With BEEF-vdW, we obtain for BeMg$_{3}$S$_{4}$ (P$\bar{4}$3m, no. 215) a frequency of the highest optical mode at Γ in the computed cell of 450.6 1/cm, a Hill-averaged Poisson ratio of 0.311, a polycrystalline P-wave velocity of 6.806 km/s, an isotropic aggregate V$_{S}$ of 3.568 km/s and an elastic Debye temperature θ$_{D}$ of 432.4 K. Calculations on InAl2As2P (Pm) with rSCAN yield a direction-averaged hole mass m$_{h}$ (harmonic mean) of 0.249 m₀. Calculations on BaPb$_{3}$O$_{4}$ (I4mm, no. 107) (on the lattice of SrPb3O4) with MACE-MPA-0 (machine-learned potential) (remark: without LO-TO splitting) yield a maximum zone-center phonon frequency (no LO-TO splitting) of 444 1/cm. With r2SCAN meta-GGA, we obtain for Ba3SrNb2O9 (P-3m1) (+2% uniaxial strain along [11-20]) a lowest zone-centre optic mode frequency (negative when imaginary) of -97.25 1/cm, an average high-frequency dielectric constant of 4.239 and a static refractive index n(0) averaged over directions of 2.059. Calculations on chalcopyrite-type ZnGeP$_{2}$ with HSE06 hybrid DFT yield a computed band gap of 1.93 eV. As measured, it has a band gap of 2.2 eV. Calculations on ScAl5N6 (P3m1) with PET-OMAD-S (machine-learned potential) (remark: without LO-TO splitting) yield a maximum zone-center phonon frequency (no LO-TO splitting) of 822 1/cm. With DFT-LDA, we obtain for YGa$_{3}$ (Pm$\bar{3}$m, no. 221) a mean atomic volume of 18.0 A^3/atom. With r2SCAN meta-GGA, we obtain for Rb2HgSe (Fm-3m) an electron effective mass of 0.38 m₀.